DFT results

| Compound | Case | Functional | Remark | Result |
|---|---|---|---|---|
| In-Ga-O in the amorphous phase (In:Ga at. ratio 2:1) | Ga atom (bonded to 4 O; 3.99 Å from the defect) at an O vacancy with one H 4.1 Å away (charge -1; as H on metal; the missing O was bonded to 1 In and 2 Ga; the metals nearest to the vacant site are In at 1.6 Å, In at 1.6 Å, In at 2.9 Å, In at 3.2 Å and Ga at 3.5 Å) | r2SCAN | such values missed their lab check; a learned potential made the glass; metals trap two of the electrons, and in HSE06 such forms are almost never as stable as charge +1 | ⁷¹Ga C_Q -21.2 MHz; EFG tensor asymmetry 0.58 |
| Ge(001)–GeO₂ interface | Ge atom (bonded to 1 O at 1.80 Å and 2 Ge at 2.59 to 2.62 Å; 0.0 Å from the defect's centre; 0.3 Å into the Ge from the interface) at a Ge dangling bond (backed by two Ge and one O) (charge -1; 0.3 Å into the Ge from the interface) in a stack | HSE06 ΔSCF | atoms' shifts narrowly missed their lab check; one small model of the interface | ΔBE(Ge 2p) vs. the interior mean of defect-free Ge -0.68 eV |